DFT results

the reaction Ti(CH3CH(CH3)O)3(CH3C(CH3)O)* → Ti(CH3CH(CH3)O)3* + CH3C(CH3)O* on Si-terminated C49-TiSi2(021) (axes a < c < b) was studied in rev-vdW-DF2 (remark: the barrier may be too low, as DFT didn't follow the whole path), where its Ti-O bond length in the transition state (breaking bond) equals 3.19 angstrom, its imaginary frequency of the transition state (magnitude, rigid slab) equals 21 1/cm, its net adsorbate charge at the transition state from Bader analysis equals -1.65 e and its change in forward activation energy on including zero-point energy equals -0.03 eV.